Calculated properties

Formula  Symmetry  Method  Remark  Effective mass of electrons [m₀]
scandium yttrium bismuth oxide Sc₆YBiO₁₂  R-3  LMBJ  doubtful  4.76
Mg₂Zn₃CdS₂Se₄  P1  r2SCAN+SOC  -  0.18
MgGeZn₂S₂O₂  Pmm2  r2SCAN  -  0.57
ScAsO₃  R3m  HSE06  -  0.95
Cs3WO3F3  R3  LDA  doubtful  3.16
potassium yttrium bismuth telluride K₂YBiTe₄  P2/m  mBJ  doubtful  0.33
ordered SiSbTe₂.₅Se₀.₅  P1  r2SCAN  -  0.15
Zr3Pd4As4  I-42m  MS1  -  0.40
B6AsN5  P31m  r2SCAN  -  0.39
strontium calcium zinc nitride SrCaZnN₂  I4mm  PBEsol  doubtful  0.36
LiMgZrAu  F-43m  SCAN+rVV10  -  0.49
MgCdI2  P63/mmc  LDA  -  0.39
Hf2SnPtS8  C2/m  mTASK  -  0.52
lithium sodium silver iodide LiNa₂AgI₄  I-42m  r2SCAN  -  0.35
half-Heusler ZrNiGe  F-43m  HSE06  -  0.49
Ba₂AsPS₆  R3  r2SCAN+D3(BJ)  -  0.33
Cu₂AlBSe₄  I-4  r2SCAN  -  0.16
LaLu₃N₂Se₂F₂  Cm  r2SCAN  doubtful  0.89
yttrium scandium copper oxide Y₂ScCu₃O₆  C2/m  HLE17  -  0.88
Al₂CS  P-4m2  r2SCAN  -  0.27
ordered Sc₂S₂Te₀.₅Se₀.₅  C2/m  PBEsol  -  0.56
ScTlGeI₆  P312  r2SCAN  doubtful  2.39
ordered Ba₀.₅Sr₀.₅SnN₂  I-4  mBEEF  -  0.31
Ag₂LiAsTe₄  I-4  HSE06  -  0.31